crystal  space group  case  experiment  functional  result
monoclinic Mg$_{5}$ZnO$_{6}$  C2/m  -  -  rigid-ion Morse (force field)  volume 9.4 Å³ per atom
monoclinic In$_{7}$P$_{4}$As$_{2}$Sb  Cm  -  -  PBE+D3(BJ)  volume 28.0 Å³ per atom
trigonal Ag$_{7}$In$_{3}$  P3m1  -1.5% biaxial strain in the (0001) plane  -  LDA (VWN)  density of states within about 0.2 eV of the Fermi level 0.325 states/eV per atom
SnSi4C5  R3m  -1.5% uniaxial strain along [11-20]  -  PET-OMat-S (machine-learned potential)  volume 11.5 Å³ per atom
tetragonal Pb$_{2}$TaSnO$_{6}$  P4/mmm  -  -  SevenNet-l3i5 (machine-learned potential)  volume 14.3 Å³ per atom
Chevrel-phase Mo$_{6}$PbS$_{8}$  -  -1.2% biaxial strain in the (0001) plane  -  DFT (PBEsol)  strain normal to the (0001) plane 0.657 %
cubic RuBiO$_{3}$  Pm$\bar{3}$m  -  -  PW91  net magnetic moment 0.19 μB per atom
beta-SiC  -  -0.5% biaxial strain in the (001) plane  unstrained SiC (β, cubic, F-43m): density = 3.21 g/cm³ (theoretical)  DFT (PBEsol)  density 3.236 g/cm³; mean distance to the nearest neighbour 1.883 Å; shortest distance from Si to its first shell of neighbours 1.883 Å; longest distance from Si to its first shell of neighbours 1.883 Å; strain normal to the (001) plane 0.349 %